We ran r2SCAN+rVV10//rev-vdW-DF2 on the surface reaction MoF5(ads) + B(ads) → MoF4(ads) + BF(ads) on Mo(110) bearing 23.2 preadsorbed B per nm² (supercell area of 1.12 nm²) (remark: the same calculation in rev-vdW-DF2 missed its lab check on clean surfaces' barriers; a ligand has nearly left the adsorbed molecule; the barrier may be too high, as the path starts above the reactants' lowest state; only an estimate, as no saddle converged) and found that its activation barrier from the separately adsorbed reactants is 1.72 eV.

When the reaction MoO2Br2* + SiH3* → MoO2Br* + SiH3Br* on Si-terminated hexagonal MoSi2(10-11) is calculated with RPBE//rev-vdW-DF2, the activation barrier from the separately adsorbed reactants is 1.44 eV.

When the reaction Ir(CH2CHCH2)(CO)3* + O* → Ir(CH2CCH2)(CO)3* + OH* on Ir(211) is calculated with r2SCAN+rVV10//rev-vdW-DF2 (remark: the same calculation in rev-vdW-DF2 missed its lab check; the barrier may be far too high, as the path may not begin at the reactant's lowest pose; probably too high; only an estimate, as no saddle converged), the activation barrier from the separately adsorbed reactants is 0.79 eV.

We ran RPBE//rev-vdW-DF2 on the reaction TiBr4* + H* → TiBr3* + HBr* on Si/Ti-terminated C54-TiSi2(131) (axes a < b < c) (remark: probably too high; only an estimate, as no saddle converged) and found that its activation barrier from the separately adsorbed reactants is 0.91 eV.